Task: estimate the GGA-PBEsol result for BaLaTi$_2$O$_5$ (barium lanthanum titanium oxide) in P4/mmm.
Answer: lowest zone-centre optic mode frequency (negative when imaginary) 92.96 cm^-1

Q: What does PET-OMat-S (machine-learned potential) give for La4InGa3O12 in P-1?
A: The lowest zone-centre optic mode frequency (negative when imaginary) is 81.19 cm^-1.

Q: What does MEAM (force field) give for Mn3Ni in I4/mmm?
A: The lowest zone-centre optic mode frequency (negative when imaginary) is 115.1 cm^-1.

Task: estimate the LDA result for intermetallic Fe$_2$CoPtNi$_2$ in P4mm.
Answer: lowest zone-centre optic mode frequency (negative when imaginary) 86.06 cm^-1

Q: What does MACE-MPA-0 (machine-learned potential) give for intermetallic MnPd$_5$Ni$_6$ in Pmm2?
A: The lowest zone-centre optic mode frequency (negative when imaginary) is 42.57 cm^-1.

Q: What does PET-OMat-S (machine-learned potential) give for intermetallic BaAgAl$_2$ in R$\bar{3}$m?
A: The lowest zone-centre optic mode frequency (negative when imaginary) is 64.58 cm^-1.

Task: estimate the MACE-MPA-0 (machine-learned potential) result for intermetallic Rb$_2$K$_2$MgBi$_2$ in R$\bar{3}$m.
Answer: lowest zone-centre optic mode frequency (negative when imaginary) 21.02 cm^-1

Task: estimate the HSE06+D3(BJ) result for C$_3$H$_9$ISn in P2$_1$/m (at p = 4.5 GPa) (remark: doubtful: the cell isn't fully relaxed).
Answer: lowest zone-centre optic mode frequency (negative when imaginary) -176.8 cm^-1

Task: estimate the PET-OMat-S+D3(BJ) (machine-learned potential) result for C$_3$H$_9$In in P4$_2$/n (at p = 4.5 GPa).
Answer: lowest zone-centre optic mode frequency (negative when imaginary) -154.8 cm^-1

Q: What does SevenNet-0 (machine-learned potential) give for Zn$_2$PbSe$_4$ (zinc lead selenide) in I$\bar{4}$2m?
A: The lowest zone-centre optic mode frequency (negative when imaginary) is 58.90 cm^-1.

Q: What does PET-OMat-S (machine-learned potential) give for intermetallic NbWMo$_2$Co$_{12}$ in P$\bar{6}$m2?
A: The lowest zone-centre optic mode frequency (negative when imaginary) is 108.1 cm^-1.

Q: What does GGA-PBEsol give for intermetallic CaLaAuGa in F$\bar{4}$3m?
A: The lowest zone-centre optic mode frequency (negative when imaginary) is 62.91 cm^-1.

Task: estimate the PET-OMat-S (machine-learned potential) result for Mg2Hf2Mn in I4/mmm.
Answer: lowest zone-centre optic mode frequency (negative when imaginary) 51.82 cm^-1

Task: estimate the GGA-PBEsol result for Ba$_4$Sn$_2$SO$_7$ in C2/m.
Answer: lowest zone-centre optic mode frequency (negative when imaginary) 40.02 cm^-1

Q: What does PET-OMat-S+D3(BJ) (machine-learned potential) give for Rb2CaMgAs2 in P-4m2?
A: The lowest zone-centre optic mode frequency (negative when imaginary) is 64.71 cm^-1.

Task: estimate the PET-OMat-S (machine-learned potential) result for Ta$_2$HfSiC$_4$ in P3m1.
Answer: lowest zone-centre optic mode frequency (negative when imaginary) 61.42 cm^-1

Task: estimate the MACE-MPA-0 (machine-learned potential) result for CoPt2Cu5 in I4/mmm.
Answer: lowest zone-centre optic mode frequency (negative when imaginary) 71.82 cm^-1

Q: What does LDA give for HgZnS2 in P63mc?
A: The lowest zone-centre optic mode frequency (negative when imaginary) is 24.27 cm^-1.

Task: estimate the PET-OMat-S (machine-learned potential) result for intermetallic Zr$_2$HgAl in Cmmm.
Answer: lowest zone-centre optic mode frequency (negative when imaginary) 59.95 cm^-1

Q: What does rVV10 give for C$_{12}$H$_{16}$HgN$_2$S$_8$ in C2/m?
A: The lowest zone-centre optic mode frequency (negative when imaginary) is 11.73 cm^-1.

Q: What does vdW-DF-cx give for Na2PdCl6 in R-3?
A: The lowest zone-centre optic mode frequency (negative when imaginary) is 61.42 cm^-1.

Task: estimate the PET-MAD-S 1.6 (machine-learned potential) result for RbNaGeF6 in P312.
Answer: lowest zone-centre optic mode frequency (negative when imaginary) 54.17 cm^-1

Q: What does rVV10 give for SbO2IF8 in P21/c (at 6 GPa)?
A: The lowest zone-centre optic mode frequency (negative when imaginary) is 63.62 cm^-1.

Task: estimate the EAM (force field) result for CoPt5Cu4 in P4/mmm.
Answer: lowest zone-centre optic mode frequency (negative when imaginary) 39.47 cm^-1

Q: What does PET-OMAD-S (machine-learned potential) give for GeGa$_2$S$_4$ in I$\bar{4}$m2?
A: The lowest zone-centre optic mode frequency (negative when imaginary) is -137.2 cm^-1.

Task: estimate the GGA-PBEsol result for MgCdZn$_4$S$_6$ (magnesium cadmium zinc sulfide) in P3m1.
Answer: lowest zone-centre optic mode frequency (negative when imaginary) 29.52 cm^-1, direction-averaged optical dielectric constant 5.726 and directionally averaged long-wavelength refractive index 2.393

Task: estimate the MACE-MPA-0+D3(BJ) (machine-learned potential) result for NpO$_2$F$_2$ in R$\bar{3}$m (+3% strain applied along the [11$\bar{2}$0] axis).
Answer: lowest zone-centre optic mode frequency (negative when imaginary) 129.7 cm^-1

Q: What does MEAM (force field) give for intermetallic CoFe$_6$Ni$_7$ in P4/mmm?
A: The lowest zone-centre optic mode frequency (negative when imaginary) is 39.26 cm^-1.

Q: What does SevenNet-0 (machine-learned potential) give for intermetallic UAuGa in P6$_3$/mmc?
A: The lowest zone-centre optic mode frequency (negative when imaginary) is 48.44 cm^-1.

Q: What does GGA-PBEsol give for Sc$_4$InSnC$_2$ (scandium indium tin carbide) in P$\bar{6}$m2?
A: The lowest zone-centre optic mode frequency (negative when imaginary) is 58.24 cm^-1.

Task: estimate the SevenNet-0 (machine-learned potential) result for Zn$_5$OTe$_4$ in I$\bar{4}$.
Answer: lowest zone-centre optic mode frequency (negative when imaginary) 47.44 cm^-1

Task: estimate the PET-OMAD-S (machine-learned potential) result for Zr2PdCu in P4/mmm.
Answer: lowest zone-centre optic mode frequency (negative when imaginary) 98.88 cm^-1